Calculated properties

With PBEsol, we obtain for In5Sb4Bi in No. 44 ((001) in-plane biaxial strain of +1.5%) a first-shell In bond distance (max.) of 2.911 Å and a (001) out-of-plane strain of -1.730 %. Calculations on the indium thallium gallium telluride In2TlGaTe4 in No. 23 with PBEsol yield a first-shell In bond distance (max.) of 3.564 Å. With PBE, we obtain for the strontium copper indium oxide Sr2Cu3InO7 in No. 47 (+2% [001] uniaxial strain) a first-shell In bond distance (max.) of 2.358 Å and a strain averaged over the two transverse directions of -0.392 %. With PBE, we obtain for In2GaNAs2 in No. 44 a first-shell In bond distance (max.) of 2.199 Å. Calculations on the scandium indium nitride ScIn2N3 in No. 36 (-0.5% [001] uniaxial strain) with r²SCAN yield a first-shell In bond distance (max.) of 2.178 Å and a strain averaged over the two transverse directions of 0.160 %. With PBEsol, we obtain for InSnO3Br in Pmmm (+1.6% biaxial strain in the (001) plane) a first-shell In bond distance (max.) of 2.000 Å and a (001) out-of-plane strain of -0.427 %. With PBEsol, we obtain for the cadmium indium aluminum oxide Cd2InAl3O8 in No. 8 ((001) in-plane biaxial strain of +4.5%) a first-shell In bond distance (max.) of 2.266 Å and a (001) out-of-plane strain of -4.613 %. Calculations on InZnSiN3 in No. 9 ((001) in-plane biaxial strain of +2.4%) with r²SCAN yield a first-shell In bond distance (max.) of 2.209 Å and a (001) out-of-plane strain of -1.556 %. With PBE, we obtain for YInSc2Al2N6 in No. 5 (-1.6% [010] uniaxial strain) a first-shell In bond distance (max.) of 2.356 Å and a strain averaged over the two transverse directions of 0.402 %. Calculations on thortveitite-type indium digermanate (P = 2.5 GPa) with PBE yield a first-shell In bond distance (max.) of 2.240 Å and a ΔV/V of -1.875 %. Calculations on PdNi6AgIn4 intermetallic in No. 25 ((001) in-plane biaxial strain of +1.5%) with PBE yield a first-shell In bond distance (max.) of 3.059 Å and a (001) out-of-plane strain of -1.276 %. With PBE, we obtain for NiIn4 intermetallic in No. 68 ((001) in-plane biaxial strain of -1%) a first-shell In bond distance (max.) of 3.151 Å. With PBE, we obtain for CuIn4 intermetallic in No. 139 (+3% [001] uniaxial strain) (remark: doubtful) a first-shell In bond distance (max.) of 3.481 Å. Calculations on the indium aluminum phosphide In5AlP6 in No. 6 ((001) in-plane biaxial strain of +1%) with PBE yield a first-shell In bond distance (max.) of 2.638 Å and a (001) out-of-plane strain of -0.535 %. Calculations on the indium gallium arsenide In3GaAs4 in No. 38 with PBE yield a first-shell In bond distance (max.) of 2.696 Å. Calculations on In3Sb in Pmm2 (-2.4% biaxial strain in the (100) plane) with LDA yield a first-shell In bond distance (max.) of 3.407 Å and a (100) out-of-plane strain of 1.648 %. With PBEsol, we obtain for In4GaP5 in Imm2 (-1.5% uniaxial strain along [001]) a first-shell In bond distance (max.) of 2.544 Å and a strain averaged over the two transverse directions of 0.533 %. With PBEsol, we obtain for the indium gallium aluminum nitride InGa2Al2N5 in No. 8 (+1.6% [001] uniaxial strain) a first-shell In bond distance (max.) of 2.144 Å and a strain averaged over the two transverse directions of -0.561 %. Calculations on the scandium indium yttrium nitride Sc4In3YN8 in No. 6 ((001) in-plane biaxial strain of +0.8%) with r²SCAN yield a first-shell In bond distance (max.) of 2.386 Å and a (001) out-of-plane strain of -0.403 %. Calculations on the scandium aluminum indium nitride ScAlIn2N4 in No. 10 ((001) in-plane biaxial strain of -1%) with PBE yield a first-shell In bond distance (max.) of 2.368 Å and a (001) out-of-plane strain of 0.551 %. With PBE, we obtain for In3Al2As2Sb3 in Imm2 (-2% uniaxial strain along [001]) a first-shell In bond distance (max.) of 2.825 Å and a strain averaged over the two transverse directions of 0.668 %. Calculations on the indium gallium telluride InGaTe2 in No. 23 ((001) in-plane biaxial strain of -1.2%) with PBEsol yield a first-shell In bond distance (max.) of 3.425 Å and a (001) out-of-plane strain of 0.985 %. Calculations on In3AlNSb3 in No. 25 ((001) in-plane biaxial strain of +0.5%) with PBE yield a first-shell In bond distance (max.) of 2.830 Å and a (001) out-of-plane strain of -0.615 %. Calculations on the indium gallium nitride InGa2N3 in No. 8 ((001) in-plane biaxial strain of -3%) with PBEsol yield a first-shell In bond distance (max.) of 2.126 Å and a (001) out-of-plane strain of 2.568 %.